Computed values

tetragonal Sn₂STe (P4/mmm) by r2SCAN → density 5.732 g/cm³, mean distance to the nearest neighbour 3.062 Å, lattice constant a 4.331 Å, lattice constant c 6.132 Å, mean distance from the Sn site to its 6 nearest neighbours 3.064 Å
monoclinic ZrTaNbSi₆ (P2) by r2SCAN → density 6.513 g/cm³, mean distance to the nearest neighbour 2.592 Å, lattice constant a 4.843 Å, lattice constant b 6.666 Å, lattice constant c 4.844 Å, β of the conventional cell 119.5 °
cubic ZnCr₂Te₄ (Fd3̄m) by PBE → density 6.044 g/cm³, mean distance to the nearest neighbour 2.701 Å, lattice constant a 11.43 Å, mean distance from the Cr site to its 6 nearest neighbours 2.742 Å
MoSi2-type AlAu₂ by PBEsol → density 14.46 g/cm³, mean distance to the nearest neighbour 2.721 Å, lattice constant a 3.323 Å, lattice constant c 8.757 Å, mean distance from the Al site to its 10 nearest neighbours 2.778 Å
monoclinic TiPtS₄ (P2/m) by PBE+D3(BJ) → density 5.649 g/cm³, mean distance to the nearest neighbour 2.406 Å, lattice constant a 5.447 Å, lattice constant b 3.477 Å, lattice constant c 5.765 Å, β of the conventional cell 91.81 °
rock-salt LaS (Fm-3m) by PBEsol → density 5.809 g/cm³, mean distance to the nearest neighbour 2.902 Å, lattice constant a 5.804 Å, mean distance from the La site to its 6 nearest neighbours 2.902 Å [lab value: density = 5.61 g/cm³ (x-ray), a = 5.854 Å (cubic)]
orthorhombic HfTi₃Si₂Ge₂ (Pmmm) by r2SCAN → density 6.775 g/cm³, mean distance to the nearest neighbour 2.630 Å, lattice constant a 3.718 Å, lattice constant b 4.581 Å, lattice constant c 7.532 Å, mean distance from the Hf site to its 12 nearest neighbours 2.876 Å
orthorhombic Na₃VAs₂Cl₂ (Fmm2), at 1 GPa by PBE → density 2.937 g/cm³, mean distance to the nearest neighbour 2.460 Å, shortest distance from V to its first shell of neighbours 2.266 Å, longest distance from V to its first shell of neighbours 2.290 Å, change in volume -18.67 %
tetragonal Pb₂NbTiO₆ (I4mm) by PBEsol → density 8.558 g/cm³, mean distance to the nearest neighbour 2.122 Å, lattice constant a 5.633 Å, lattice constant c 7.963 Å, mean distance from the Nb site to its 6 nearest neighbours 2.004 Å
rhombohedral Cd₂SSe (R3m), R3m ordering, 38% unlike pairs by PBE → density 4.996 g/cm³, mean distance to the nearest neighbour 2.603 Å, lattice constant a 4.288 Å, lattice constant c 84.12 Å
monoclinic CoMg₃O₄ (Pm) by PBEsol → density 3.471 g/cm³, mean distance to the nearest neighbour 1.960 Å, lattice constant a 5.020 Å, lattice constant b 3.284 Å, lattice constant c 5.684 Å, β of the conventional cell 90.10 °
hexagonal Ta₄TiN₅ (P6̄m2) by r2SCAN → density 13.15 g/cm³, mean distance to the nearest neighbour 2.207 Å, lattice constant a 2.935 Å, lattice constant c 14.24 Å, mean distance from the Ti site to its 6 nearest neighbours 2.188 Å
monoclinic Al₅P₄As (Cm) by r2SCAN → density 2.647 g/cm³, mean distance to the nearest neighbour 2.376 Å, lattice constant a 12.93 Å, lattice constant b 3.898 Å, lattice constant c 9.547 Å, β of the conventional cell 119.5 °
tetragonal CdO (P4/nmm) by PBE+D3(BJ) → density 7.669 g/cm³, mean distance to the nearest neighbour 2.276 Å, lattice constant a 4.200 Å, lattice constant c 3.152 Å, mean distance from the Cd site to its 4 nearest neighbours 2.276 Å [lab value: CdO (Fm-3m): density = 8.15 g/cm³ (293 K, crystalline)]
rhombohedral ZnCl₂ (R3̄m) by rev-vdW-DF2 → density 3.565 g/cm³, mean distance to the nearest neighbour 2.472 Å, lattice constant a 3.560 Å, lattice constant c 17.35 Å, mean distance from the Zn site to its 6 nearest neighbours 2.472 Å [lab value: ZnCl2 (α, I-42d): density = 2.91 g/cm³]
rhombohedral Ga₂B₃N₄P (R3m) by PBE+D3(BJ) → density 4.706 g/cm³, mean distance to the nearest neighbour 1.706 Å, lattice constant a 2.689 Å, lattice constant c 43.77 Å, mean distance from the Ga site to its first shell of neighbours 1.884 Å